With DFT (r2SCAN), we obtain for Zr4Ru7As6 (Im-3m) an E_f of -0.78 eV atom⁻¹. Calculations on ScPtSi (Pnma) with linear response in r2SCAN yield an electron-phonon coupling parameter λel-ph of 0.40. Calculations on InAs₂Se₆ (C2/c) with r2SCAN+rVV10 yield a magnetic moment of 0.00 Bohr magnetons per atom. Calculations on Li3Pd4Be16Al (R3m) with DFT (r2SCAN) yield a magnetic moment of 0.00 Bohr magnetons per atom. With DFT (r2SCAN), we obtain for CaBe₃O₄ (P6̄2c) an E_f of -2.96 eV atom⁻¹. Calculations on ordered ScSe₀.₅S₀.₅ (R3m) with DFT (r2SCAN) yield a cell volume per atom of 19.0 Å³/atom. With DFT (r2SCAN), we obtain for the (010) surface of orthorhombic BeSiN2 (Pna21) a γ_surf of 2.57 J/m². With hybrid DFT (HSE06), we obtain for MgZn₂N₂ (P3̄m1) a calculated band gap Eg of 1.46 eV.